Calculated properties

α-Al2O3 (R-3c) by LAK -> conduction-band effective mass 0.38 m0
Au2Ni3Sn2 (Cm) by DFT (LDA) -> cell volume per atom 15.7 Å³ per atom
MgZnO2 (P4/mmm), [100] axis strained uniaxially by -3% by DFT-PBE -> E(ε) − E(0) 6.909 meV atom⁻¹, longitudinal stress in uniaxial tension (+) or compression (−) -7.647 GPa
K2SbNbO6 (P4/mmm), at 10 GPa by PET-MAD-S 1.6 (machine-learned potential) -> cell volume per atom 12.0 Å³ per atom
InTe, sheet, on the lattice of InSe by DFT-PBEsol -> ionization potential 4.96 eV
GeSiO4 (I41md) by DFT-r2SCAN -> calculated Eg (direct) 3.803 eV
ScLuAlInO6 (R3), using the ScGaAlInO6 cell parameters by DFT-PBE -> calculated bandgap 4.19 eV
Ti3C2Ge MAX phase, +1.5% (0001) biaxial strain by MACE-MPA-0 (machine-learned potential) -> cell volume per atom 12.6 Å³ per atom
Rb2PdI6 (Fm-3m), uniaxial [111] strain of +3%, laterally clamped by HSE06+D3(BJ) -> calculated bandgap 0.46 eV
CdVO3 (Cmcm), unrelaxed symmetry: Cmcm by DFT-r2SCAN -> E_form -2.12 eV per atom
Rb2Na2Se3S3 (Cm) by PET-MAD-S 1.6 (machine-learned potential) -> lowest ω_opt(Γ) (< 0 if imaginary) 15.07 1/cm
B5AlN5P (P3m1) by DFT-PBEsol -> mass density 3.351 g/cm³, avg. NN distance rNN 1.613 Å, a 2.748 Å, length of lattice vector c 13.79 Å, average first-shell bond length around the B site 1.640 Å
Hf2ZrSiO8 (Cm) by DFT-HSE06 -> calculated bandgap 5.28 eV
ZnGaS2Cl (P2/m) by PBE0@PBE -> calculated bandgap 2.47 eV
Ti3Mo2Cu5 (P3m1) by PET-OMat-S (machine-learned potential) (remark: without LO-TO splitting) -> highest-frequency Γ mode without LO–TO splitting 266 1/cm
HfNbN2 (Cm) by DFT-r2SCAN -> minimum first-shell distance around N 2.178 Å, maximum distance from N to its first-shell neighbors 2.407 Å
Sc2InN3 (Immm), +2.25% shear strain between [100] and [010] by DFT-HSE06 -> calculated Eg (direct) 2.877 eV
Sn5CdO6 (Cm) by DFT-PBEsol -> cell volume per atom 16.7 Å³ per atom
WMoS4, 2D slab, using the WMoSe4 cell parameters by DFT-PBE -> CBM depth below vacuum 4.76 eV
Zn3SeTe2 (I-4m2) by Stillinger-Weber (force field) -> bulk modulus 67 GPa
YGaAl2N4 (P-42m) by DFT-PBEsol -> cell volume per atom 12.4 Å³ per atom
GeSb2Se2Te2 (I-4m2) by DFT-r2SCAN -> cell volume per atom 29.4 Å³ per atom
CdZnS2 (P3m1), at 6 GPa by DFT-PBE -> orientationally averaged effective hole mass (harmonic average) 0.426 m0
CdFeC2O6 (R-3) by DFT-PBEsol -> mass density 4.608 g/cm³, avg. NN distance rNN 1.475 Å, a 4.805 Å
B2 ZrRu by DFT-PBE -> N(E) within ~0.2 eV of EF 0.315 states/eV per atom, mean Fermi velocity ⟨vF⟩ 6.583 10⁵ m/s, Drude plasma energy ħω_p averaged over directions 4.684 eV, directionally averaged resistivity–mean free path product 17.17 10⁻¹⁶ Ω m²
LuIn3 (Pm-3m) by DFT-PBEsol (remark: without LO-TO splitting) -> highest-frequency Γ mode without LO–TO splitting 144 1/cm
MgV4Ru (I4/mcm) by DFT-PBE -> a 5.958 Å, length of lattice vector c 10.93 Å
CrTiCN (Pmmm) by PET-OMat-S (machine-learned potential) -> cell volume per atom 9.5 Å³ per atom
B1 CdTe by MACE-MPA-0 (machine-learned potential) -> bulk modulus 44 GPa; vs measured: bulk modulus = 68.7 GPa (6-coordinate, high-pressure phase)
Cr2PAs (Pmn21), [010] axis strained uniaxially by +1% by TPSS -> calculated bandgap 0.00 eV
BiOBr, sheet by DFT-PBEsol -> mean 2D Young's modulus 87.26 N/m
In3GaSe4 (P3m1), -1% (0001) biaxial strain by HSE06@PBE -> calculated Eg (direct) 1.156 eV